DFT results

- scandium mononitride (space group P63/mmc): DFT (r2SCAN) density 4.29 g/cm³, cohesive energy 6.46 eV/atom; vs expt.: ScN (Fm-3m): density = 4.2 g/cm³; ScN (rock-salt, Fm-3m): cohesive energy = 6.7 eV per atom
- Ca3O6Y2 (space group P-3m1): DFT (r2SCAN) energy of formation -3.5 eV/atom
- zinc(II) nitrate (space group Pa-3), (111) face: DFT (r2SCAN) surface energy 0.2 J/m2
- AlCuLi2P2 (space group P-4m2): hybrid DFT (HSE06) volume 15 Å³/atom